We ran HSE12s on the ordered In<sub>0.6</sub>Al<sub>0.4</sub>P<sub>0.2</sub>Sb<sub>0.8</sub> (11-20) surface (No. 160) (8.8 Å film) and found that its calculated E<sub>g</sub> is 1.4 eV.

We ran HSE03 on the Ir<sub>8</sub>Pt (101) surface (No. 139) (13.9 Å film) and found that its calculated E<sub>g</sub> is 0.0 eV.

We ran HSE06 on Sr<sub>2</sub>AgGe<sub>2</sub> (No. 12) and found that its calculated E<sub>g</sub> is 0.0 eV.

We ran HSE06 on the (010) surface of GaAlTe3 (Cc) (6.3 Å film) and found that its calculated E<sub>g</sub> is 1.4 eV.

When the (100) surface of In2Te (C2/m) (12.5 Å film) is calculated with LDA, the calculated E<sub>g</sub> is 0.0 eV.

When the (11-20) surface of BaPdSbO6 (P312) (7.9 Å film) is calculated with HSE06, the calculated E<sub>g</sub> is 0.0 eV.

We ran r²SCAN+rVV10 on the VNi<sub>6</sub>Ge<sub>6</sub> (10-11) surface (No. 191) (11.3 Å film) and found that its calculated E<sub>g</sub> is 0.0 eV.

When the TiWN (110) surface (No. 109) (4.5 Å film) is calculated with HSE06, the calculated E<sub>g</sub> is 0.0 eV.

When IrCo (No. 141) is calculated with PBEsol, the calculated E<sub>g</sub> is 0.0 eV.

When ordered Cs<sub>0.25</sub>K<sub>0.25</sub>Na<sub>0.5</sub>MgBi (No. 107) is calculated with GW (G0W0 from r²SCAN), the calculated E<sub>g</sub> is 0.9 eV.

When the YZn<sub>2</sub>Ge<sub>2</sub> (001) surface (No. 63) (4.0 Å film) is calculated with HSE06, the calculated E<sub>g</sub> is 0.0 eV.

We ran DD-PBE0 on Ga<sub>4</sub>AlBAs<sub>4</sub>Sb<sub>2</sub> (No. 8) and found that its calculated E<sub>g</sub> is 0.8 eV.

We ran DD-r²SCANH on Cu<sub>3</sub>VSTe<sub>3</sub> (No. 160) and found that its calculated E<sub>g</sub> is 1.2 eV.

When Pt<sub>2</sub>Ni<sub>3</sub>Si<sub>2</sub> (No. 12) is calculated with PBEsol, the calculated E<sub>g</sub> is 0.0 eV.

We ran DSH on CsRbMgI4 (I4mm, no. 107) and found that its calculated E<sub>g</sub> is 4.8 eV.

We ran LAK on andalusite-type Al<sub>2</sub>GeO<sub>5</sub> and found that its calculated E<sub>g</sub> is 4.5 eV.

When CdI2 (phase not stated) is measured, the band gap is 3.5 eV. We ran HISS on CdI<sub>2</sub> (No. 166) and found that its calculated E<sub>g</sub> is 3.7 eV.

When the BaMnN<sub>3</sub> (100) surface (No. 63) (4.2 Å film) is calculated with r²SCAN, the calculated E<sub>g</sub> is 0.0 eV.

We ran PBEsol on VWPd<sub>4</sub> (No. 123) and found that its calculated E<sub>g</sub> is 0.0 eV.

When Ba<sub>2</sub>ScO<sub>4</sub> (No. 139) is calculated with HSE03, the calculated E<sub>g</sub> is 0.0 eV.

When the (100) surface of SrRu2SiP (I4mm) (6.2 Å film) is calculated with HSEsol, the calculated E<sub>g</sub> is 0.0 eV.

We ran r²SCAN50 on Ca5Bi2O2 (P4/mmm) and found that its calculated E<sub>g</sub> is 3.7 eV.

When AgSnGeSe<sub>4</sub> (No. 5) is calculated with HSE12, the calculated E<sub>g</sub> is 0.0 eV.

We ran HSE12s on the LaAg<sub>2</sub>Al<sub>2</sub> (100) surface (No. 139) (6.7 Å film) and found that its calculated E<sub>g</sub> is 0.0 eV.